Computed values

[rev-vdW-DF2//r²SCAN+rVV10] α-cristobalite SiO2(101) with 4.9 single silanols per nm², reaction O-Al(iBu)2* + NH3 → O-Al(iBu)(NH2)* + isobutane (co-reactant's ligand exchange; following O-H* + Al(iBu)3 → O-Al(iBu)2* + isobutane; the grafted Al is bonded to one O and one OH of the surface), 1.63 nm² cell (remark: not checked against measurements): overall reaction energy ΔE (isolated reactants → isolated products) = -0.47 eV, reaction energy at the best site found, after byproduct desorption and relative to the separated reactants = -1.20 eV, reaction energy from isolated reactants to adsorbed products (before desorption) = -0.69 eV, gaseous product desorption energy = 0.22 eV
[DFT (r2SCAN)] amorphous oxide of In and Zn in the atomic ratio 1:3, O atom (bonded to 1 In and 3 Zn; 2.45 Å from the defect) at an O vacancy with one H 3.0 Å away (charge -1; as H on metal; the missing O was bonded to 1 In and 3 Zn; the metals nearest to the vacant site are Zn at 1.4 Å, Zn at 1.5 Å, In at 2.1 Å, Zn at 2.5 Å and Zn at 3.2 Å) (remark: such values missed their lab check; a learned potential made the glass; it may ionize in a larger cell; metals trap two of the electrons, and in HSE06 such forms are almost never as stable as charge +1): ¹⁷O QCC (C_Q) = -3.03 MHz, electric field gradient asymmetry parameter = 0.85
[DFT (PBEsol)] W on Cu sites at the (211) twin boundary in θ-CuAl2, area per solute atom of 0.74 nm² (remark: not checked against measurements; may depend strongly on the coverage): change in ideal work of separation per segregant atom, Rice-Wang thermodynamic model, segregant at its most favourable site on either fracture surface (negative if embrittling) = 0.10 eV
[DFT (PBEsol)] equiatomic iron-cobalt (Pm-3m), shear plane (110), shear direction [1-11], remaining stresses zero: linear-elastic shear modulus = 72 GPa
[r²SCAN+rVV10] cation-codoped polar orthorhombic ZrO2 containing Y (6.25% of cation sites) and V (6.25% of cation sites), at zero stress, single quasirandom Zr28Y2V2O64 supercell without domain walls, tensor axes: 1 long axis, 3 along P (P = 0 in fluorite) (remark: not checked against measurements): C44 = 65 GPa, C55 = 45 GPa, C66 = 84 GPa
[PW6B95-D3(BJ)//ωB97X-D3(BJ)] gas-phase reaction Si(CH3)3(OCH3) + CH3OH → Si(CH3)2(OCH3)2 + CH4 (remark: the same calculation in ωB97M-V missed its lab check on activation energies): ΔH‡ (298 K, singlet path, vs. separated reactants) = 160.9 kJ/mol
[r²SCAN+rVV10] clean (10-10) surface of GaN following HBr adsorption to a coverage of 3.0 molecules/nm², removal of one surface atom as NH3(g), cell area 0.99 nm² (remark: not checked against measurements; an upper bound): energy cost of removal at the easiest site found, with any ligands abstracted from the surface = 5.86 eV
[RPBE//r²SCAN+rVV10] HfN(100) + 7.4 F/nm² (adsorbed on the bare surface), removal of one surface atom as NF3(g), cell area 0.81 nm² (remark: not checked against measurements; an upper bound; r2SCAN+rVV10's magnetism here may be an artefact): energy cost of removal at the easiest site found, with any ligands abstracted from the surface = 15.35 eV
[DFT (r2SCAN)] O-site N with added H close to the a-Al2O3/a-InGa3Zn2O8 interface, a-InGa3Zn2O8 side of interface 1, d = 0.2 Å (remark: one site in one model; not checked against measurements): binding energy versus interstitial H 5.5 Å into amorphous InGa3Zn2O8, positive if bound, n-type limit with EF at the a-InGa3Zn2O8 CBM = 1.35 eV
[r²SCAN with half a core hole] amorphous oxide of In and Ga in the atomic ratio 2:1, O atom (of a hydroxyl; neighbours In at 2.13 Å (which has 6 O), In at 2.29 Å (6 O), In at 2.31 Å (5 O); H at 0.989 Å; 0.99 Å from the defect) at interstitial H (charge +1; as a hydroxyl; nearest metals In at 2.3 Å, In at 2.6 Å, In at 2.7 Å, In at 2.7 Å and Ga at 3.0 Å) (remark: such values missed their lab check; a learned potential made the glass): chemical shift of the O K absorption edge onset vs. the same atom with the defect absent = 1.56 eV, centre-of-gravity shift of the O K-edge absorption spectrum with respect to the same atom in the defect-free cell = 1.18 eV
[r²SCAN on r²SCAN+rVV10 geometries] clean α-Al2O3(0001) slab, surface Al atom (bonded to 3 O, and to F of the adsorbate; 0.4 Å above the adsorbate-free surface's top heavy atom) beside reacted SF4 (split into F3S (on O) and F (on Al)), θ = 0.73 nm⁻² (remark: other products may be lower): Q_Bader of Al (ground state) = 2.49 e, Bader charge on Al in the core-hole state, including the charge of the hole = 3.01 e
[r²SCAN + T-matrix and Boltzmann transport] zinc(II) selenide, Ge dopant on a Zn site (GeZn), charge state 0, 1×10²⁰ defects per cm³ (remark: this method missed its lab check): loss of lattice thermal conductivity (LTC) at 300 K = 44 %, defect-induced thermal resistivity at 300 K = 44 m K/kW
[r²SCAN+rVV10] Ge(100)-2×1 covered by OH and H (one each per dimer), same-side OH arrangement along the dimer row, reaction O-H* + SiH(NMe2)3 → O-SiH(NMe2)2* + HNMe2 (first ligand exchange), surface supercell of 1.28 nm² (remark: not checked against measurements): E_ads of the unreacted molecule (negative = bound) = -0.84 eV, reaction energy ΔE, separated reactants → separated products = -0.96 eV, E(separated products, best site found) − E(separated reactants) = -1.18 eV, reaction energy from separated reactants to adsorbed products, before desorption = -1.16 eV, product desorption energy = 0.20 eV
[hybrid DFT (HSE06)] Al7BN8 (Cm), interstitial Si, an ordered alloy: closest silicon–nitrogen distance, charge state +2 = 1.75 angstrom, closest silicon–nitrogen distance, charge state +1 = 1.76 angstrom, closest silicon–nitrogen distance, charge state 0 = 1.78 angstrom, closest silicon–nitrogen distance, charge state -1 = 1.80 angstrom, closest silicon–boron distance, charge state -2 = 1.80 angstrom
[r²SCAN+rVV10] amorphous TiSi2O6, one HCl molecule, at one cell's bottleneck, in a ring of 2 Ti, 4 Si and 6 O atoms, centred 1.8 Å from the nearest atom of the undisturbed glass, closest contact H to O 2.14 Å, at the transition state (remark: a learned potential made the glass; for the intact gas, which may also react with the glass): harmonic vibrational frequency of the guest's highest mode with the glass atoms frozen = 2910 cm-1, harmonic wavenumber ν̃ of the 2nd highest guest mode in a rigid glass matrix = 400 cm-1, ω_harm of the guest (3rd highest mode, fixed host) = 360 cm-1, rigid-host harmonic frequency ω of guest mode 4 (in descending order of frequency) = 240 cm-1, rigid-host harmonic frequency ω of guest mode 5 (in descending order of frequency) = 190 cm-1
[r²SCAN+rVV10] bare, unpassivated (-111) surface of the monoclinic polymorph of ZrO2, O atom (bonded to C, and to Zr of the surface; one of 2 alike) of intact adsorbed CO2, θ = 0.75 nm⁻²: bond distance R(O–C) = 1.27 angstrom, adsorbate–surface O–Zr bond length = 2.28 angstrom, vertical distance above the highest heavy atom of the adsorbate-free surface = 1.1 angstrom
[optB86b-vdW] AbC CbA-stacked SnSSe/SnS2 heterobilayer with SnSSe on top, ordered S-Sn-Se from the bottom, sites labeled bottom to top, uppercase for anions and lowercase for cations, strained to the same lattice parameter (remark: not checked against measurements): potential step (top vacuum minus bottom vacuum) = 325.4 mV
[B3LYP-D4/C-PCM] first activated complex formed as HCl splits the aluminum–nitrogen bond of AlCl2(H2O)-NH2 (a cluster mimicking AlN) in aqueous solution, 3 further explicit waters, etchant at 1 mol/L, its parts already together, a path on which the metal first binds the new group; at this point: Al-Cl forms: Al–N distance to the leaving group = 1.989 angstrom, absolute value of the imaginary frequency = 72 cm-1, incipient Al–Cl bond length = 3.013 angstrom, ∠(incoming group···central atom–leaving group) = 79 °
[r²SCAN with HSE06 band edges] InAlP2 (P-4m2), Ni dopant on an Al site (NiAl), chemical potentials referenced to the elemental phases (remark: not checked against measurements): defect formation enthalpy with the Fermi energy at midgap = 1.96 eV, preferred defect charge q with the electron chemical potential at mid-gap = -1 e
[LAK + Landauer transport] silver at the Σ11 [1-10](332) symmetrical tilt grain boundary in body-centered cubic molybdenum, replacing Mo, 4.3 solute atoms per nm² (remark: the same calculation in r2SCAN missed its lab check on pure metals' clean boundaries; may not be converged): increase in resistance-area product over the clean boundary = 0.32 fΩ m², Sharvin-corrected specific resistance = 1.28 fΩ m², ⟨R⟩, average electron reflection probability = 59.6 %, Landauer conductance per unit cross-sectional area = 0.4667 ×10¹⁵ S/m²
[transition-state theory on PBEsol] isolated Al adatom on Rh(110) (remark: the same calculation in r2SCAN+rVV10 missed its lab check on barriers): adatom hop rate per path along the second-easiest diffusion direction at 25 °C = 2.6e-13 s⁻¹, adatom hop rate per path along the second-easiest diffusion direction at 100 °C = 3.1e-08 s⁻¹, adatom hop rate per path along the second-easiest diffusion direction at 250 °C = 0.019 s⁻¹, adatom hop rate per path along the second-easiest diffusion direction at 400 °C = 30 s⁻¹
[hybrid DFT (HSE06)] Pb_Sn point defect in suspended monolayer 1T-SnSe2: favored charge state with the Fermi energy at the gap centre = 0.00 e, highest stable charge state = 0.00 e, minimum stable charge state = -1 e
[r²SCAN-D4//ωB97X-D3(BJ)] encounter complex in the gas-phase protolytic reaction of Zr(NH2)F3 with NH3 yielding Zr(NH2)2F2 and HF, spin singlet (remark: not checked against measurements): ΔH(298 K) relative to separated reactants = -82.1 kJ/mol
[r²SCAN + T-matrix and Boltzmann transport] α-gallia (R-3c), N dopant on an O site (NO), 1E20 defects/cm3 of charge +5, N shifted off its lattice site (interstitial-like, adjacent vacancy), phonon scattering by carriers not included (remark: this method missed its lab check on dopants that give free carriers): average defect scattering rate of 1.5 THz phonons from mass contrast alone = 0.00017 ns⁻¹, average defect scattering rate of 2 THz phonons from mass contrast alone = 0.00052 ns⁻¹, average defect scattering rate of 3 THz phonons from mass contrast alone = 0.0023 ns⁻¹, average defect scattering rate of 4 THz phonons from mass contrast alone = 0.0061 ns⁻¹, average defect scattering rate of 6 THz phonons from mass contrast alone = 0.0051 ns⁻¹, average defect scattering rate of 8 THz phonons from mass contrast alone = 0.092 ns⁻¹